Relaxed structures from a DFT study of a Ga vacancy near the interface of HfO2 on GaN(0001)

They can include metastable forms and reference structures, such as a clean host or a free molecule. Learned potentials proposed many of the starting structures, and made any amorphous part.

A periodic cell (Ga74H4Hf36N75O73, charge -2, net moment 1 μB), relaxed in r2SCAN:
262
Lattice="11.4785 0 0 -0.4415 11.47 0 0.3635 -0.1144 23.3649" pbc="T T T"
N 5.818 3.515 0.023
N 0.692 1.856 0.142
N 9.043 2.728 0.072
N 1 10.379 0.116
N 6.776 0.484 0.178
N 10.268 7.987 0.166
N 3.703 1.12 0.35
N 8.071 5.775 0.335
N 7.057 8.753 0.26
N 4.176 9.476 0.271
N 4.935 6.545 0.379
N 9.39 11.084 0.352
N 1.863 7.27 0.571
Ga 7.62 3.92 0.717
Ga 4.403 4.724 0.715
Ga 8.561 0.997 0.812
Ga 5.446 1.76 0.834
Ga 10.842 3.144 0.756
Ga 9.915 6.205 0.818
Ga 0.522 8.613 0.828
Ga 8.858 9.216 0.762
Ga 2.808 10.735 0.773
Ga 0.178 0.157 0.912
Ga 2.336 2.435 0.927
Ga 5.889 10.151 0.887
Ga 6.723 6.995 1.011
Ga 3.604 7.768 1.073
N 10.739 3.184 2.737
N 7.622 3.931 2.73
N 4.503 4.69 2.73
N 0.117 0.129 2.836
N 8.525 0.903 2.772
N 5.426 1.667 2.779
N 2.334 2.42 2.842
N 9.84 6.216 2.772
N 0.518 8.575 2.81
N 8.925 9.275 2.764
N 5.868 10.099 2.844
N 2.762 10.809 2.774
N 1.44 5.505 2.907
N 6.74 6.982 2.92
N 3.646 7.785 2.973
Ga 6.763 0.406 3.421
Ga 3.659 1.12 3.401
Ga 0.551 1.918 3.435
Ga 8.967 2.685 3.384
Ga 5.85 3.454 3.384
Ga 2.749 4.234 3.405
Ga 11.18 4.962 3.394
Ga 8.084 5.692 3.428
Ga 1.831 7.268 3.435
Ga 10.249 8.015 3.413
Ga 1.004 10.318 3.446
Ga 9.375 11.053 3.402
Ga 4.952 6.452 3.451
Ga 7.178 8.794 3.45
Ga 4.102 9.581 3.464
N 5.852 3.41 5.347
N 6.744 0.35 5.372
N 3.641 1.101 5.355
N 0.531 1.881 5.384
N 8.95 2.637 5.359
N 2.753 4.173 5.384
N 11.126 4.927 5.384
N 8.058 5.689 5.388
N 4.957 6.454 5.404
N 1.846 7.247 5.42
N 10.238 7.985 5.383
N 7.168 8.758 5.407
N 4.086 9.534 5.411
N 0.979 10.29 5.401
N 9.369 11.035 5.367
Ga 11.565 0.092 6.005
Ga 8.504 0.849 6.002
Ga 5.411 1.616 5.968
Ga 2.311 2.379 5.97
Ga 10.698 3.157 6.032
Ga 7.619 3.902 5.994
Ga 4.521 4.67 5.995
Ga 1.413 5.446 5.997
Ga 9.816 6.201 6.028
Ga 6.724 6.966 6.019
Ga 3.623 7.736 6.005
Ga 0.517 8.499 6.028
Ga 8.928 9.259 6.038
Ga 5.85 10.034 6.022
Ga 2.751 10.791 6.009
N 5.406 1.567 7.908
N 2.298 2.337 7.914
N 7.616 3.872 7.946
N 4.521 4.642 7.936
N 2.736 10.75 7.948
N 11.553 0.066 7.96
N 8.489 0.802 7.959
N 10.692 3.124 8.008
N 1.397 5.402 7.975
N 9.794 6.177 7.993
N 6.708 6.944 7.984
N 3.607 7.7 7.968
N 0.494 8.461 7.987
N 8.914 9.236 7.998
N 5.83 9.988 7.969
Ga 3.637 1.072 8.531
Ga 5.838 3.345 8.531
Ga 2.753 4.117 8.522
Ga 6.716 0.293 8.591
Ga 0.554 1.83 8.599
Ga 8.915 2.575 8.591
Ga 11.11 4.92 8.649
Ga 8.025 5.659 8.609
Ga 4.929 6.426 8.595
Ga 1.837 7.192 8.588
Ga 7.148 8.73 8.649
Ga 4.064 9.48 8.595
Ga 0.96 10.255 8.561
Ga 9.366 11.008 8.648
Ga 10.207 7.952 8.665
N 3.645 1.043 10.444
N 5.838 3.3 10.448
N 2.781 4.07 10.448
N 6.708 0.247 10.532
N 4.035 9.453 10.544
N 0.951 10.228 10.487
N 0.574 1.809 10.569
N 8.904 2.52 10.554
N 7.986 5.622 10.56
N 4.884 6.4 10.555
N 1.799 7.152 10.558
N 10.178 7.922 10.627
N 7.124 8.716 10.601
N 9.374 10.983 10.613
N 11.096 4.904 10.663
Ga 5.391 1.542 11.145
Ga 2.386 2.309 11.119
Ga 10.677 3.07 11.093
Ga 7.565 3.81 11.089
Ga 4.536 4.568 11.101
Ga 1.476 5.307 11.091
Ga 0.476 8.478 11.111
Ga 2.719 10.757 11.086
Ga 11.592 0.005 11.22
Ga 8.438 0.717 11.203
Ga 6.668 6.929 11.164
Ga 3.556 7.689 11.179
Ga 5.77 9.977 11.258
Ga 9.691 6.165 11.357
Ga 8.879 9.209 11.362
O 5.315 1.295 12.919
O 10.596 2.783 12.925
O 7.548 3.637 12.947
O 4.816 4.191 12.901
O 2.053 5.226 12.877
H 8.825 9.308 12.914
O 2.556 10.957 12.88
O 2.527 2.377 12.989
O 6.377 6.864 12.987
O 0.602 8.577 12.972
O 0.374 -0.002 13.069
O 8.25 0.602 13.127
O 9.194 6.263 13.13
O 3.329 7.832 13.051
O 5.625 9.903 13.109
Hf 0.688 1.83 13.946
Hf 1.444 6.941 13.863
Hf 8.856 2.413 13.988
Hf 6.433 5.057 14.066
Hf 3.974 0.751 14.207
Hf 5.031 7.94 14.189
Hf 3.309 4.212 14.277
Hf 1.254 10.124 14.323
O 11.377 5.89 14.647
O 4.679 5.954 14.595
Hf 6.809 10.921 14.573
O 6.708 8.882 14.971
O 1.928 0.743 15.117
O 1.474 3.338 15.08
O 9.015 4.064 15.101
Hf 9.402 6.123 15.084
O 10.483 1.587 15.2
O 3.105 10.369 15.215
O 2.348 5.747 15.333
O 5.699 0.442 15.422
O 1.424 8.204 15.414
O 3.942 2.461 15.454
O 7.386 6.267 15.647
O 7.911 1.8 15.729
O 6.044 3.986 15.697
O 11.303 10.11 15.737
O 8.364 10.562 15.916
O 4.196 8.165 16.068
Hf 0.625 4.752 16.291
O 9.621 7.834 16.341
Hf 10.56 0.05 16.609
Hf 5.997 2.132 16.662
Hf 7.666 8.629 16.68
O 10.039 5.143 16.917
Hf 2.908 6.89 16.921
Hf 2.431 2.018 17.037
Hf 9.235 3.093 17.023
Hf 3.808 10.023 17.097
O 4.455 5.578 17.247
Hf 0.066 8.547 17.174
O 5.87 9.948 17.154
O 11.393 3.173 17.263
O 2.282 4.221 17.413
Hf 6.407 5.357 17.418
O 0.687 6.5 17.364
O 0.814 0.882 17.504
O 3.598 0.458 17.748
O 7.423 3.52 17.715
O 2.147 8.785 17.773
O 6.561 7.38 17.91
O 9.717 1.331 18.015
O 4.509 2.86 18.02
O 10.443 10.067 18.074
O 6.15 0.825 18.323
O 7.955 9.415 18.61
Hf 10.383 5.846 18.811
O 8.461 6.007 18.793
O 2.924 6.537 18.933
Hf 3.549 4.563 18.994
Hf 11.5 2.093 19.06
O 4.245 9.517 19.087
Hf 6.142 10.385 19.112
O 2.116 2.476 19.181
O 11.014 7.789 19.16
O 10.207 3.797 19.372
O 5.646 5.034 19.379
Hf 4.547 1.469 19.577
Hf 7.464 7.452 19.787
Hf 9.543 10.223 19.846
Hf 2.792 8.256 19.951
O 11.331 0.373 20.172
O 1.749 9.88 20.308
O 6.374 2.375 20.398
O 7.923 11.351 20.397
O 6.29 8.931 20.602
O 4.178 3.287 20.651
O 8.969 8.37 20.703
O 5.627 0.005 20.777
O 2.154 4.789 20.766
O 10.3 5.869 20.936
O 2.952 0.963 21.092
O 0.25 2.769 21.086
Hf 6.245 4.249 21.149
O 8.156 3.918 21.316
O 6.744 6.39 21.357
O 1.312 7.307 21.38
O 3.941 7.528 21.354
Hf 10.865 7.799 21.355
O 10.796 9.805 21.446
Hf 0.936 11.107 21.42
Hf 7.163 0.944 21.476
Hf 2.264 2.869 21.453
Hf 10.116 3.947 21.506
Hf 5.599 7.987 22.205
Hf 1.765 5.633 22.608
H 4 0.996 22.693
H 8.304 5.812 22.697
H 9.816 10.931 22.701
N 11.404 4.791 23.239
N 3.034 3.97 23.3

A periodic cell (Ga74H4Hf36N75O73, charge -1, net moment 2 μB), relaxed in r2SCAN:
262
Lattice="11.4785 0 0 -0.4415 11.47 0 0.3635 -0.1144 23.3649" pbc="T T T"
N 5.818 3.53 0.028
N 0.703 1.882 0.141
N 9.049 2.743 0.076
N 1.001 10.404 0.107
N 6.78 0.5 0.172
N 10.266 7.998 0.16
N 3.705 1.144 0.343
N 8.075 5.785 0.33
N 7.061 8.766 0.254
N 4.185 9.501 0.257
N 9.394 11.1 0.347
N 4.943 6.561 0.385
N 1.874 7.342 0.516
Ga 7.622 3.93 0.714
Ga 4.417 4.743 0.719
Ga 8.563 1.009 0.807
Ga 5.451 1.774 0.831
Ga 10.843 3.155 0.756
Ga 9.914 6.219 0.808
Ga 0.5 8.656 0.802
Ga 8.86 9.23 0.752
Ga 2.812 10.755 0.76
Ga 0.179 0.181 0.901
Ga 2.344 2.454 0.928
Ga 5.896 10.166 0.878
Ga 6.732 7.01 1.007
Ga 3.631 7.805 1.053
N 10.741 3.177 2.741
N 7.627 3.934 2.728
N 4.508 4.693 2.736
N 0.12 0.129 2.827
N 8.526 0.902 2.767
N 5.429 1.669 2.777
N 2.338 2.412 2.845
N 9.845 6.215 2.769
N 0.522 8.567 2.79
N 8.93 9.276 2.758
N 5.87 10.099 2.837
N 2.764 10.807 2.763
N 6.742 6.988 2.917
N 3.642 7.782 2.953
N 1.442 5.478 3.06
Ga 6.765 0.405 3.42
Ga 3.668 1.11 3.401
Ga 0.553 1.91 3.442
Ga 8.961 2.677 3.387
Ga 5.863 3.451 3.387
Ga 2.804 4.177 3.449
Ga 11.116 4.934 3.434
Ga 8.078 5.695 3.429
Ga 4.96 6.455 3.45
Ga 10.245 8.016 3.41
Ga 7.182 8.799 3.449
Ga 1.006 10.324 3.437
Ga 9.376 11.055 3.399
Ga 1.845 7.319 3.454
Ga 4.107 9.587 3.457
N 5.854 3.407 5.347
N 6.744 0.346 5.368
N 3.643 1.095 5.353
N 0.534 1.876 5.386
N 8.951 2.634 5.359
N 2.756 4.167 5.401
N 11.126 4.922 5.397
N 8.06 5.687 5.387
N 4.957 6.452 5.399
N 1.844 7.231 5.412
N 10.24 7.981 5.376
N 7.17 8.756 5.403
N 4.085 9.525 5.402
N 0.981 10.28 5.39
N 9.371 11.033 5.362
Ga 11.566 0.083 6.007
Ga 8.505 0.843 6.004
Ga 5.413 1.611 5.972
Ga 2.312 2.362 5.984
Ga 10.696 3.141 6.045
Ga 7.622 3.899 5.998
Ga 4.534 4.67 6.006
Ga 1.413 5.434 6.025
Ga 9.81 6.204 6.038
Ga 6.727 6.966 6.021
Ga 3.631 7.732 6.011
Ga 0.511 8.497 6.032
Ga 8.928 9.259 6.038
Ga 5.851 10.031 6.022
Ga 2.752 10.784 6.009
N 5.407 1.563 7.908
N 2.3 2.332 7.92
N 7.617 3.867 7.947
N 4.522 4.639 7.939
N 2.736 10.745 7.945
N 11.555 0.06 7.958
N 8.49 0.797 7.958
N 10.694 3.118 8.011
N 1.398 5.397 7.983
N 9.795 6.173 7.995
N 6.707 6.941 7.982
N 3.604 7.695 7.964
N 0.496 8.454 7.983
N 8.916 9.231 7.995
N 5.829 9.983 7.965
Ga 3.64 1.065 8.536
Ga 5.841 3.339 8.536
Ga 2.756 4.109 8.533
Ga 6.717 0.288 8.592
Ga 0.555 1.823 8.607
Ga 8.915 2.569 8.595
Ga 8.024 5.655 8.612
Ga 4.931 6.423 8.6
Ga 1.838 7.188 8.599
Ga 7.149 8.727 8.649
Ga 4.064 9.476 8.597
Ga 0.961 10.25 8.564
Ga 9.367 11.003 8.65
Ga 11.108 4.914 8.66
Ga 10.207 7.949 8.669
N 3.646 1.037 10.447
N 5.838 3.295 10.45
N 6.708 0.242 10.531
N 2.781 4.064 10.454
N 4.035 9.447 10.543
N 0.951 10.222 10.488
N 0.575 1.804 10.572
N 8.905 2.515 10.555
N 7.986 5.618 10.559
N 4.884 6.396 10.555
N 1.798 7.146 10.562
N 10.179 7.918 10.627
N 7.125 8.712 10.599
N 9.375 10.979 10.612
N 11.097 4.899 10.666
Ga 5.394 1.537 11.149
Ga 2.388 2.302 11.125
Ga 10.678 3.065 11.097
Ga 7.566 3.806 11.088
Ga 4.537 4.564 11.105
Ga 1.477 5.301 11.099
Ga 0.475 8.473 11.116
Ga 2.719 10.751 11.087
Ga 11.592 -0.001 11.224
Ga 8.438 0.711 11.202
Ga 6.669 6.927 11.163
Ga 3.556 7.685 11.183
Ga 5.77 9.973 11.258
Ga 9.69 6.161 11.358
Ga 8.879 9.205 11.363
O 5.32 1.29 12.924
O 10.598 2.781 12.927
O 7.547 3.635 12.944
O 4.817 4.188 12.903
O 2.055 5.221 12.883
H 8.825 9.303 12.914
O 2.553 10.953 12.88
O 2.529 2.37 12.995
O 6.374 6.862 12.985
O 0.6 8.571 12.976
O 0.373 -0.005 13.073
O 8.251 0.599 13.125
O 9.191 6.26 13.129
O 3.326 7.829 13.052
O 5.62 9.902 13.107
Hf 1.444 6.937 13.866
Hf 0.687 1.828 13.951
Hf 8.854 2.41 13.982
Hf 6.434 5.057 14.062
Hf 3.971 0.748 14.204
Hf 5.03 7.938 14.188
Hf 3.313 4.21 14.282
Hf 1.251 10.12 14.321
O 11.376 5.884 14.647
O 4.678 5.953 14.596
Hf 6.804 10.922 14.569
O 6.708 8.882 14.966
O 1.927 0.74 15.122
O 1.478 3.33 15.091
O 9.009 4.063 15.098
Hf 9.401 6.122 15.083
O 10.478 1.588 15.204
O 3.101 10.365 15.213
O 2.347 5.742 15.34
O 5.689 0.431 15.428
O 1.422 8.199 15.419
O 3.945 2.454 15.46
O 7.385 6.266 15.645
O 7.9 1.799 15.722
O 6.035 3.987 15.694
O 11.302 10.108 15.739
O 8.362 10.561 15.913
O 4.198 8.165 16.069
Hf 0.621 4.748 16.29
O 9.623 7.833 16.342
Hf 10.554 0.046 16.605
Hf 5.989 2.131 16.654
Hf 7.668 8.628 16.671
O 10.031 5.143 16.916
Hf 2.905 6.895 16.919
Hf 2.428 2.013 17.032
Hf 9.225 3.09 17.011
Hf 3.813 10.028 17.086
O 4.443 5.572 17.249
Hf 0.066 8.546 17.17
O 5.873 9.946 17.152
O 11.377 3.179 17.27
O 2.271 4.204 17.424
Hf 6.398 5.354 17.406
O 0.684 6.495 17.366
O 0.807 0.888 17.504
O 7.417 3.522 17.711
O 3.592 0.458 17.757
O 2.155 8.786 17.771
O 6.564 7.375 17.902
O 9.709 1.328 18.013
O 4.502 2.861 18.027
O 10.442 10.061 18.075
O 6.144 0.828 18.322
O 7.955 9.414 18.605
Hf 10.393 5.837 18.809
O 8.475 6.009 18.807
O 2.919 6.538 18.939
Hf 3.547 4.562 18.989
Hf 11.483 2.09 19.054
O 4.249 9.524 19.085
Hf 6.149 10.395 19.103
O 2.103 2.47 19.207
O 11.034 7.781 19.172
O 10.201 3.799 19.385
O 5.642 5.035 19.376
Hf 4.543 1.469 19.575
Hf 7.466 7.454 19.772
Hf 9.535 10.229 19.841
Hf 2.818 8.27 19.934
O 11.329 0.369 20.164
O 1.728 9.861 20.293
O 6.362 2.381 20.396
O 7.915 11.359 20.384
O 6.294 8.939 20.593
O 4.161 3.295 20.668
O 8.97 8.371 20.696
O 5.624 0.008 20.776
O 2.122 4.78 20.763
O 10.324 5.869 20.949
O 2.948 0.952 21.098
O 0.23 2.756 21.093
Hf 6.237 4.255 21.141
O 8.15 3.917 21.318
Hf 10.866 7.81 21.333
Hf 2.235 2.842 21.435
O 6.744 6.397 21.351
O 1.328 7.331 21.417
O 3.943 7.53 21.361
Hf 0.929 11.098 21.401
Hf 7.158 0.95 21.467
Hf 10.105 3.95 21.504
O 10.781 9.813 21.454
Hf 5.615 7.994 22.188
Hf 1.754 5.632 22.561
H 4.002 1.016 22.686
H 8.304 5.823 22.692
H 9.819 10.944 22.696
N 11.427 4.805 23.263
N 3.02 4.03 23.355

A periodic cell (Ga74H4Hf36N75O73, charge +4, net moment 1 μB), relaxed in HSE06:
262
Lattice="11.4785 0 0 -0.4415 11.47 0 0.3635 -0.1144 23.3649" pbc="T T T"
N 6.82 0.533 0.044
N 0.781 1.995 0.128
N 5.97 3.555 0.056
N 10.261 8.03 0.092
N 0.994 10.378 0.129
N 9.235 2.883 0.179
N 6.989 8.758 0.175
N 4.118 9.4 0.222
N 9.425 11.148 0.202
N 3.792 1.105 0.327
N 4.878 6.544 0.327
N 8.139 5.809 0.364
N 0.155 5.234 0.567
N 1.743 6.953 0.64
Ga 8.821 9.277 0.641
Ga 4.605 4.702 0.729
Ga 0.187 0.245 0.841
Ga 8.598 1.058 0.762
Ga 5.531 1.796 0.818
Ga 7.694 3.977 0.838
Ga 0.462 8.626 0.823
Ga 5.86 10.177 0.822
Ga 2.836 10.734 0.769
Ga 2.454 2.366 0.945
Ga 11.02 3.281 0.931
Ga 9.928 6.328 0.908
Ga 6.722 7.018 0.985
Ga 3.601 7.731 1.115
N 1.156 5.842 1.284
N 8.534 0.961 2.704
N 4.513 4.742 2.706
N 1.364 5.626 2.653
N 8.915 9.341 2.659
N 2.769 10.855 2.74
N 0.123 0.193 2.76
N 5.451 1.717 2.751
N 2.356 2.469 2.822
N 10.771 3.234 2.833
N 7.65 3.99 2.779
N 9.825 6.301 2.824
N 0.514 8.617 2.763
N 5.858 10.152 2.767
N 6.723 7.034 2.878
N 3.627 7.819 2.973
Ga 6.779 0.446 3.395
Ga 3.699 1.154 3.403
Ga 8.974 2.712 3.415
Ga 5.87 3.489 3.401
Ga 2.792 4.251 3.382
Ga 10.221 8.111 3.42
Ga 7.177 8.857 3.405
Ga 1.003 10.385 3.408
Ga 9.376 11.109 3.355
Ga 0.575 1.94 3.466
Ga 11.094 5.015 3.477
Ga 8.063 5.766 3.466
Ga 4.963 6.503 3.471
Ga 1.828 7.399 3.489
Ga 4.111 9.637 3.45
N 6.752 0.406 5.334
N 3.651 1.161 5.336
N 5.848 3.471 5.337
N 2.73 4.257 5.313
N 0.986 10.338 5.35
N 9.374 11.095 5.312
N 0.546 1.926 5.383
N 8.948 2.694 5.359
N 11.139 4.998 5.391
N 8.056 5.755 5.395
N 4.957 6.511 5.393
N 1.835 7.283 5.392
N 10.237 8.061 5.36
N 7.17 8.819 5.353
N 4.086 9.588 5.378
Ga 0.09 0.131 5.983
Ga 8.511 0.9 5.988
Ga 5.425 1.673 5.96
Ga 2.32 2.439 5.955
Ga 10.699 3.201 6.026
Ga 7.617 3.964 5.998
Ga 4.519 4.729 5.984
Ga 1.414 5.502 6.032
Ga 9.809 6.284 6.031
Ga 6.726 7.039 6.014
Ga 3.627 7.797 5.995
Ga 0.509 8.566 6.019
Ga 8.921 9.331 6.015
Ga 5.856 10.093 5.994
Ga 2.751 10.847 5.989
N 11.561 0.11 7.924
N 8.499 0.869 7.938
N 5.417 1.645 7.894
N 2.303 2.41 7.891
N 7.612 3.944 7.942
N 4.512 4.705 7.914
N 3.6 7.764 7.938
N 5.836 10.058 7.933
N 2.739 10.812 7.925
N 10.688 3.18 7.984
N 1.402 5.465 7.972
N 9.799 6.25 7.977
N 6.706 7.017 7.964
N 0.502 8.518 7.958
N 8.92 9.299 7.964
Ga 3.646 1.137 8.488
Ga 0.548 1.878 8.545
Ga 5.839 3.425 8.527
Ga 2.755 4.181 8.517
Ga 0.963 10.304 8.537
Ga 6.724 0.362 8.551
Ga 8.907 2.646 8.573
Ga 11.102 4.975 8.615
Ga 8.028 5.735 8.584
Ga 4.927 6.495 8.558
Ga 1.84 7.261 8.578
Ga 10.217 8.026 8.647
Ga 7.155 8.804 8.611
Ga 4.076 9.54 8.557
Ga 9.373 11.067 8.611
N 3.652 1.116 10.41
N 6.718 0.339 10.494
N 0.558 1.842 10.514
N 5.836 3.408 10.466
N 2.769 4.14 10.451
N 7.997 5.718 10.538
N 4.885 6.475 10.514
N 1.805 7.212 10.547
N 4.06 9.511 10.515
N 0.962 10.263 10.471
N 8.887 2.614 10.552
N 11.085 4.947 10.609
N 10.203 8 10.615
N 7.134 8.8 10.563
N 9.385 11.049 10.572
Ga 2.347 2.356 11.016
Ga 10.685 3.117 11.037
Ga 1.435 5.377 11.037
Ga 2.733 10.814 10.986
Ga 8.46 0.793 11.133
Ga 5.403 1.627 11.082
Ga 7.569 3.928 11.085
Ga 4.523 4.668 11.068
Ga 6.668 7.014 11.089
Ga 3.562 7.75 11.147
Ga 0.495 8.522 11.131
Ga 11.599 0.04 11.171
Ga 5.798 10.072 11.182
Ga 9.721 6.234 11.286
Ga 8.887 9.284 11.321
O 2.608 10.996 12.796
O 5.334 1.504 12.883
O 2.38 2.398 12.922
O 10.605 2.736 12.871
O 1.836 5.224 12.876
O 6.349 6.98 12.923
H 8.813 9.41 12.882
O 7.57 3.877 12.999
O 4.66 4.45 12.96
O 3.368 7.842 13.046
O 0.689 8.552 13.039
O 8.347 0.705 13.067
O 9.387 6.273 13.097
O 5.687 10.105 13.071
O -0.027 11.405 13.052
Hf 8.832 2.564 13.873
Hf 1.553 6.956 13.918
Hf 0.558 1.73 13.959
Hf 3.043 3.976 14.04
Hf 5.176 8.262 14.034
Hf 4.069 0.708 14.075
Hf 6.286 5.237 14.095
Hf 1.367 10.148 14.257
Hf 7.071 11.015 14.547
O 4.789 6.359 14.812
O 11.469 6.037 14.905
O 6.923 8.978 14.861
O 2.016 0.711 15.044
Hf 9.417 6.062 14.997
O 3.238 10.338 15.09
O 10.476 1.492 15.248
O 1.361 3.19 15.178
O 9.509 3.962 15.15
O 4.008 2.445 15.325
O 2.473 5.543 15.323
O 5.734 0.327 15.417
O 7.433 6.287 15.496
O 7.898 1.723 15.565
O 1.735 8.021 15.634
O 6.315 3.954 15.673
O 0.002 9.98 15.722
O 8.573 10.543 15.862
O 4.545 8.47 16.041
O 9.639 7.773 16.211
Hf 0.729 4.777 16.352
Hf 3.637 6.792 16.469
Hf 5.975 2.14 16.56
Hf 7.792 8.579 16.623
Hf 10.268 11.37 16.593
Hf 2.53 1.968 16.848
Hf 4.326 10.396 16.83
Hf 9.17 2.825 16.952
Hf 0.074 8.346 17.045
O 4.786 5.337 17.14
O 8.95 5.026 17.217
O 6.311 9.963 17.152
O 0.815 1.115 17.425
O 2.263 4.003 17.403
O 11.086 3.58 17.52
Hf 6.814 5.141 17.497
O 0.104 6.235 17.637
O 3.446 0.335 17.654
O 7.336 3.062 17.803
O 4.44 2.701 17.95
O 9.834 1.166 17.999
O 7.037 7.138 17.956
O 5.906 0.581 18.141
O 10.482 9.909 18.064
O 1.46 8.758 18.35
O 3.102 6.537 18.49
Hf 3.672 4.555 18.735
O 8.103 9.283 18.72
O 4.277 9.476 18.673
Hf 10.083 5.262 18.794
Hf 11.535 1.993 19.083
Hf 6.294 10.295 19.151
O 5.592 4.829 19.334
Hf 4.347 1.17 19.432
O 2.285 2.352 19.37
O 9.871 7.181 19.392
O 9.942 3.316 19.536
O 8.043 5.258 19.568
Hf 2.894 8.327 19.551
Hf 7.79 7.394 19.851
Hf 9.6 10.221 19.859
O 8.259 -0.088 20.327
O 11.394 0.378 20.313
O 6.201 8.666 20.408
O 5.602 -0.08 20.585
O 5.51 2.476 20.652
O 2.925 4.539 20.735
O 11.281 9.426 20.846
Hf 6.642 4.335 20.881
O 2.59 9.717 20.907
O 1.192 7.01 20.982
O 0.353 2.991 21.075
O 8.938 8.657 21.113
O 2.954 0.904 21.205
O 8.042 2.892 21.218
O 3.852 7.263 21.286
Hf 10.701 7.542 21.292
Hf 7.008 1.089 21.369
O 10.208 5.462 21.356
Hf 1.165 10.787 21.42
Hf 2.233 2.746 21.493
Hf 9.955 3.546 21.537
O 6.792 6.356 21.455
Hf 2.509 6.059 21.99
Hf 5.615 7.954 22.161
H 9.803 11.112 22.553
H 4.075 0.98 22.674
H 8.43 5.846 22.726
O 3.271 3.852 23.274
